Simulation summary

Within LDA, neutral V_Mn (14-fold site) in Mn6BGe2 (#189) (27-atom supercell, elemental reference states) (remark: doubtful: it includes the strain energy of another functional's geometry) is found to have a formation enthalpy of 2.27 eV.

Neutral S_Te (site 2 of 4) in ordered CdS0.125Te0.875 (#38) (32-atom supercell, elemental reference states) was studied in r²SCAN+SOC (remark: doubtful: it includes the strain energy of another functional's geometry), where its formation enthalpy equals -0.13 eV.

Neutral Al_i in Al4In3P4Sb3 (#160) (42-atom supercell, elemental reference states) was studied in HSE06 (remark: doubtful: it includes the strain energy of another functional's geometry), where its formation enthalpy equals 1.84 eV.

Neutral V_Ni (12-fold site) in In2Ni6C (#123) (36-atom supercell, elemental reference states) was studied in r²SCAN, where its formation enthalpy equals 0.60 eV.

Within r²SCAN, neutral Ge_Pt (next to 12 Pt) in Pt7Ge (#225) (supercell of 32 atoms, under platinum-rich conditions) is found to have a formation enthalpy of 0.58 eV.

Neutral V_Zn in ZnPd2Pt9 (#123) (48-atom supercell, elemental reference states) was studied in r²SCAN, where its formation enthalpy equals 2.21 eV.

A neutral In interstitial in Ni3In7 (Im-3m) (40-atom cell, Ni-rich) was studied in HSE06 (remark: doubtful: it includes the strain energy of another functional's geometry), where its formation enthalpy equals 2.27 eV.

Neutral V_Ga in ordered In0.5Ga0.5S (#140) (32-atom supercell, elemental reference states) was studied in r²SCAN, where its formation enthalpy equals 3.89 eV.

A neutral Y vacancy (site 2 of 3) in Y5Sc3Sb8 (R-3m) (32-atom cell, from the pure elements) was studied in r²SCAN+SOC (remark: doubtful: it includes the strain energy of another functional's geometry), where its formation enthalpy equals 5.10 eV.

Within SevenNet-0 (machine-learned potential), neutral V_Sn in ordered Si0.5Ge0.375Sn0.125 (#35) (32-atom supercell, elemental reference states) is found to have a formation enthalpy of 1.63 eV.

Neutral Se_Te (next to 3 Ge) in ordered Sn0.4Ge0.6Se0.4Te0.6 (#160) (40-atom supercell, elemental reference states) was studied in HSE06 (remark: doubtful: it includes the strain energy of another functional's geometry), where its formation enthalpy equals -0.18 eV.

Neutral V_Pd (site 2 of 3) in Sn3InPd4Ba2 (#115) (30-atom supercell, elemental reference states) was studied in r²SCAN, where its formation enthalpy equals 1.24 eV.

Neutral V_Pd (site 3 of 5) in ordered Ba0.5Ca0.5Pd5 (#47) (24-atom supercell, elemental reference states) was studied in PBEsol, where its formation enthalpy equals 1.09 eV.

Within PET-OMAD-S (machine-learned potential), a neutral Zn vacancy (14-fold site) in Y4Zn3Ga (R-3m) (32-atom cell, from the pure elements) is found to have a formation enthalpy of 1.15 eV.

Within r²SCAN+rVV10+SOC, neutral V_Tl in CdTl2GeSe4 (#121) (32-atom supercell, elemental reference states) (remark: doubtful: it includes the strain energy of another functional's geometry) is found to have a formation enthalpy of 1.48 eV.

A neutral Ga vacancy in LiCd2GaS4 (I-42m) (32-atom cell, from the pure elements) was studied in r²SCAN, where its formation enthalpy equals 6.53 eV.

Neutral Ta_W (6-fold site) in MoW2TaAs6 (#8) (30-atom supercell, elemental reference states) was studied in PET-OMAD-S (machine-learned potential), where its formation enthalpy equals -0.55 eV.

Neutral V_Ca in Cu4Pd2Ca2P5 (#139) (26-atom supercell, elemental reference states) was studied in PET-MAD-S 1.6 (machine-learned potential), where its formation enthalpy equals 3.26 eV.

Within r²SCAN, neutral Ga_P (site 2 of 3) in Al2Ga2NP3 (#1) (32-atom supercell, elemental reference states) is found to have a formation enthalpy of 3.05 eV.

Within r²SCAN+SOC, neutral V_Ta in Ru9WTa2 (#123) (48-atom supercell, elemental reference states) (remark: doubtful: it includes the strain energy of another functional's geometry) is found to have a formation enthalpy of 4.61 eV.

Within r²SCAN, neutral V_Rb in KRb2OCl (#63) (30-atom supercell, elemental reference states) is found to have a formation enthalpy of 2.14 eV.

A neutral Ga vacancy in ZnGaBi (F-43m) (24-atom cell, from the pure elements) was studied in mBEEF (remark: doubtful: it includes the strain energy of another functional's geometry), where its formation enthalpy equals 0.07 eV.

A neutral Ga vacancy (10-fold site) in CaPdGa11 (P-1) (26-atom cell, from the pure elements) was studied in r²SCAN (remark: doubtful), where its formation enthalpy equals -0.26 eV.

Within r²SCAN, a neutral Cu vacancy (site 1 of 3) in Cu5Ge (C2/m) (36-atom cell, Cu-rich) is found to have a formation enthalpy of 0.85 eV.

Neutral V_Sb in Ti4SbN2S (#187) (32-atom supercell, elemental reference states) was studied in r²SCAN+SOC, where its formation enthalpy equals 1.29 eV.

Within r²SCAN+rVV10+SOC, neutral Zn_Hg in ordered Hg0.25Zn0.75S0.75Se0.25 (#160) (32-atom supercell, elemental reference states) (remark: doubtful: it includes the strain energy of another functional's geometry) is found to have a formation enthalpy of -1.39 eV.

Within PET-MAD-S 1.6 (machine-learned potential), neutral V_N (next to 2 Ti and 4 Zr) in ordered Hf0.375Zr0.375Ti0.25N (#8) (48-atom supercell, elemental reference states) is found to have a formation enthalpy of 2.90 eV.

Within PBEsol, neutral V_Ba (14-fold site) in NiBa4 (#43) (supercell of 30 atoms, under nickel-rich conditions) is found to have a formation enthalpy of 1.83 eV.

A neutral As-on-Ga antisite (site 4 of 5) in Ga5AlP2As4 (Pmm2) (24-atom cell, from the pure elements) was studied in HSE06 (remark: doubtful: it includes the strain energy of another functional's geometry), where its formation enthalpy equals 2.70 eV.

Within PBEsol, neutral Zn_i in V2ZnO6 (#38) (36-atom supercell, elemental reference states) is found to have a formation enthalpy of -1.65 eV.

Neutral Zn_Br in a sheet of ZnBr2 (supercell of 36 atoms, under zinc-rich conditions) was studied in LDA (remark: doubtful: it includes the strain energy of another functional's geometry), where its formation enthalpy equals 2.18 eV.

Neutral V_Ba (12-fold site) in Rh2Ba3O7 (#139) (24-atom supercell, elemental reference states) was studied in PBEsol (remark: doubtful), where its formation enthalpy equals 7.09 eV.